Simulation summary

Formula & Symmetry & Case & expt. & Method & Remark & Result \\
\hline
InAlAsSb & P3m1 & (11-20) surface, 4.3 Å film & - & DFT (LDA) & - & ionization potential (IP) 5.5 eV \\
SnSe$_{2}$ (tin diselenide) & #141 & Bi$_{Sn}$, site fraction 1/8 & - & SCAN & doubtful: it includes the strain energy of another functional's geometry & energy of substitution 1.0 eV \\
Li4La4SiGe5 & Cm & - & - & DFT-HSE06 & doubtful: it includes the strain energy of another functional's geometry & formation energy referenced to the Cmcm phases of Li$_{2}$La$_{2}$Ge$_{3}$ and Li$_{2}$La$_{2}$Si$_{3}$ -5.194 meV/atom \\
TiC & - & (001) film, about 9 Å thick, with Hf for the outermost Ti & - & DFT-r2SCAN & - & WF 3.9 eV \\
VNbS$_{4}$ & #65 & - & - & vdW-DF-cx & doubtful: it includes the strain energy of another functional's geometry & E$_{form}$ -1.1 eV/atom \\
hexagonal perovskite rubidium nickel chloride & - & - & ordered moment 1.5 μB (hexagonal, for Ni, 4.2 K) & DFT-PBE & - & single-crystal elastic constant C44 0.62 GPa; maximum local spin moment 1.481 μ_B; Poisson's ratio (Voigt–Reuss–Hill average) 0.375 \\
LaLuY$_{2}$O$_{6}$ & #6 & - & - & SevenNet-l3i5 (machine-learned potential) & - & shear modulus (VRH average) 39.73 GPa; Young's modulus E in the Hill approximation 108.0 GPa; max. Γ phonon freq. (computed cell) 569.9 cm⁻¹; formation energy referenced to the P2/m phases of LaYO$_{3}$ and LuYO$_{3}$ 5.281 meV/atom; Poisson's ratio (Voigt–Reuss–Hill average) 0.360; isotropic aggregate V$_{P}$ 5.159 km/s \\
Bi & - & (11-20) film, about 14 Å thick, with Sn for the outermost Bi & - & DFT-PBEsol & - & WF 4.0 eV \\